Within r2SCAN, a Ga atom (bonded to 4 O at 1.80 to 1.94 Å) in low-density amorphous structure of InGaZnO4 at 5.53 grams per cubic centimetre (defect-free, melt-quenched sample 2) (remark: such values missed their lab check; a learned potential made the glass; the sign means little, as η is near 1) is found to have a ⁷¹Ga QCC (C_Q) of -21.4 MHz and an asymmetry parameter of the nuclear quadrupole interaction of 0.96.